Q: What does HISS give for a Si dangling bond (backed by three C) near the interface of nitrided SiO2 on the polar faces of 4H-SiC (0.7 Å into the 4H-SiC from interface 1, the Si face, (0001), of 4H-SiC against nitrided SiO2) (remark: one site in one model; shallow levels aren't counted)?
A: The stable charge with the Fermi level at the VBM of 4H-SiC is 1 e and the stable charge with the Fermi level at the CBM of 4H-SiC is -1 e.

Q: What does TASK give for an O vacancy close to the interface between Al2O3 and 4H-SiC(0001) (5.3 Å deep in a-Al2O3 on C-face 4H-SiC (000-1), interface 2, 3 Al neighbours) (remark: one site in one model; shallow levels aren't counted; a lower structure may be missing)?
A: The stable charge with the Fermi level at the VBM of 4H-SiC is 2 e and the stable charge with the Fermi level at the CBM of 4H-SiC is 0.00 e.